Simulation summary

compound, space group, system, theory, remark, result
Ta2AlC MAX phase, P63/mmc, r2SCAN structure, PBEsol, -, "ballistic-limit conductance per cross-sectional area, current crossing the (0001) plane 0.253 ×10¹⁵ S/m²; ballistic-limit conductance per cross-sectional area, current crossing the (10-10) plane 0.656 ×10¹⁵ S/m²; ballistic-limit conductance per cross-sectional area, current crossing the (11-20) plane 0.669 ×10¹⁵ S/m²; ballistic-limit conductance per cross-sectional area, current crossing the (10-11) plane 0.649 ×10¹⁵ S/m²"
ThCr2Si2-type SrCo2Si2, I4/mmm, r2SCAN structure, HSE06, -, "ballistic-limit conductance per cross-sectional area, current crossing the (001) plane 0.367 ×10¹⁵ S/m²; ballistic-limit conductance per cross-sectional area, current crossing the (100) plane 0.299 ×10¹⁵ S/m²; ballistic-limit conductance per cross-sectional area, current crossing the (110) plane 0.307 ×10¹⁵ S/m²; ballistic-limit conductance per cross-sectional area, current crossing the (101) plane 0.333 ×10¹⁵ S/m²; ballistic-limit conductance per cross-sectional area, current crossing the (111) plane 0.319 ×10¹⁵ S/m²"
YPtSi, Pnma, "r²SCAN geometry, b < a < c setting", r2SCAN with spin–orbit coupling, -, "ballistic-limit conductance per cross-sectional area, current crossing the (111) plane 0.493 ×10¹⁵ S/m²"
YAlSi, Cmcm, r2SCAN-optimized geometry with lattice parameters a < c < b, LAK, -, "ballistic-limit conductance per cross-sectional area, current crossing the (111) plane 0.437 ×10¹⁵ S/m²"
ScNiSi3, Cmmm, "r2SCAN structure, axes c < a < b", LAK, -, "ballistic-limit conductance per cross-sectional area, current crossing the (001) plane 0.466 ×10¹⁵ S/m²; ballistic-limit conductance per cross-sectional area, current crossing the (100) plane 0.486 ×10¹⁵ S/m²; ballistic-limit conductance per cross-sectional area, current crossing the (010) plane 0.224 ×10¹⁵ S/m²; ballistic-limit conductance per cross-sectional area, current crossing the (110) plane 0.478 ×10¹⁵ S/m²; ballistic-limit conductance per cross-sectional area, current crossing the (101) plane 0.443 ×10¹⁵ S/m²; ballistic-limit conductance per cross-sectional area, current crossing the (011) plane 0.459 ×10¹⁵ S/m²"
Hf2Pd, Fd-3m, r2SCAN-optimized geometry, LAK, "it has a gap, or nearly one, in some functional, so may be no metal", "ballistic-limit conductance per cross-sectional area, current crossing the (001) plane 0.191 ×10¹⁵ S/m²; ballistic-limit conductance per cross-sectional area, current crossing the (110) plane 0.183 ×10¹⁵ S/m²; ballistic-limit conductance per cross-sectional area, current crossing the (111) plane 0.188 ×10¹⁵ S/m²"
ZrBi2, Pnnm, "r2SCAN-relaxed structure, c < a < b", r2SCAN, "without dispersion, so weakly bound layers or chains may lie too far apart", "ballistic-limit conductance per cross-sectional area, current crossing the (111) plane 0.0915 ×10¹⁵ S/m²"
Sr2Pt2Cd, Immm, "r2SCAN structure, axes a < b < c", LAK, -, "ballistic-limit conductance per cross-sectional area, current crossing the (001) plane 0.316 ×10¹⁵ S/m²; ballistic-limit conductance per cross-sectional area, current crossing the (100) plane 0.494 ×10¹⁵ S/m²; ballistic-limit conductance per cross-sectional area, current crossing the (010) plane 0.492 ×10¹⁵ S/m²; ballistic-limit conductance per cross-sectional area, current crossing the (110) plane 0.512 ×10¹⁵ S/m²; ballistic-limit conductance per cross-sectional area, current crossing the (101) plane 0.488 ×10¹⁵ S/m²; ballistic-limit conductance per cross-sectional area, current crossing the (011) plane 0.463 ×10¹⁵ S/m²"
SrAg2Ge2, I4/mmm, -, HSE06, not checked against measurements, "ballistic-limit conductance per cross-sectional area, current crossing the (001) plane 0.534 ×10¹⁵ S/m²; ballistic-limit conductance per cross-sectional area, current crossing the (100) plane 0.423 ×10¹⁵ S/m²; ballistic-limit conductance per cross-sectional area, current crossing the (110) plane 0.429 ×10¹⁵ S/m²; ballistic-limit conductance per cross-sectional area, current crossing the (101) plane 0.443 ×10¹⁵ S/m²; ballistic-limit conductance per cross-sectional area, current crossing the (111) plane 0.434 ×10¹⁵ S/m²; orientation-averaged ballistic conductance per unit area 0.465 ×10¹⁵ S/m²"
YPb2, Cmcm, "r2SCAN structure, axes c < a < b", HSE06, -, "ballistic-limit conductance per cross-sectional area, current crossing the (111) plane 0.514 ×10¹⁵ S/m²"
scandium digermanide (ScGe2), Cmcm, "r2SCAN-relaxed structure, c < a < b", r2SCAN, -, "ballistic-limit conductance per cross-sectional area, current crossing the (001) plane 0.709 ×10¹⁵ S/m²; ballistic-limit conductance per cross-sectional area, current crossing the (100) plane 0.594 ×10¹⁵ S/m²; ballistic-limit conductance per cross-sectional area, current crossing the (010) plane 0.439 ×10¹⁵ S/m²; ballistic-limit conductance per cross-sectional area, current crossing the (110) plane 0.588 ×10¹⁵ S/m²; ballistic-limit conductance per cross-sectional area, current crossing the (101) plane 0.631 ×10¹⁵ S/m²; ballistic-limit conductance per cross-sectional area, current crossing the (011) plane 0.703 ×10¹⁵ S/m²"
YZnSn, P6_3/mmc, r2SCAN-optimized geometry, HSE06, -, "ballistic-limit conductance per cross-sectional area, current crossing the (0001) plane 0.0949 ×10¹⁵ S/m²; ballistic-limit conductance per cross-sectional area, current crossing the (10-10) plane 0.145 ×10¹⁵ S/m²; ballistic-limit conductance per cross-sectional area, current crossing the (11-20) plane 0.145 ×10¹⁵ S/m²; ballistic-limit conductance per cross-sectional area, current crossing the (10-11) plane 0.144 ×10¹⁵ S/m²"